First-principles data

Co₂In₃Ni (space group C2/m, no. 12) by rVV10 (remark: doubtful: it includes the strain energy of another functional's geometry) -> formation energy 0.3 eV/atom
Al₃Rh₄Ti (space group I4/mmm, no. 139) by hybrid DFT (HSE06) -> formation energy -1.3 eV/atom
CGeSi₈ (space group R3m, no. 160) by PET-OMat-S (machine-learned potential) -> formation energy 0.2 eV/atom
Mg₅S₄Se (space group C2/m, no. 12) by DFT-PBEsol -> formation energy -1.4 eV/atom
Al₂C₂La₅Y (space group I4/mmm, no. 139) by DFT-PBEsol -> formation energy -0.2 eV/atom
MgZn3SeTe3 (space group R3m) by DFT (r2SCAN) -> formation energy -0.8 eV/atom
In₂S₂Te (space group I4₁md, no. 109) by PET-MAD-S 1.6 (machine-learned potential) -> formation energy -0.7 eV/atom
MgNa₂Se₄Si (space group I4̄2m, no. 121) by DFT (r2SCAN) -> formation energy -1.1 eV/atom
Cu₄Si (space group I4̄2m, no. 121) by PET-OMat-S (machine-learned potential) -> formation energy 0.1 eV/atom
Al₂B₂NP₃ (space group C2, no. 5) by hybrid DFT (HSE06) -> formation energy -0.5 eV/atom
CdPbSSe (space group R3m, no. 160) by r²SCAN+SOC -> formation energy -0.5 eV/atom
CsHgI₆In (space group P312, no. 149) by DFT (LDA) (remark: doubtful: it includes the strain energy of another functional's geometry) -> formation energy -0.9 eV/atom
F₄K₃Tl (space group Pm3̄m, no. 221) by rev-vdW-DF2 (remark: doubtful: it includes the strain energy of another functional's geometry) -> formation energy -2.6 eV/atom
CsRbS (space group P4/nmm, no. 129) by SevenNet-0+D3(BJ) (machine-learned potential) -> formation energy -1.1 eV/atom
LuNbSe₄ (space group C2/c, no. 15) by DFT (r2SCAN) -> formation energy -1.2 eV/atom
AuCaSrZn (space group Amm2, no. 38) by DFT (LDA) -> formation energy -0.5 eV/atom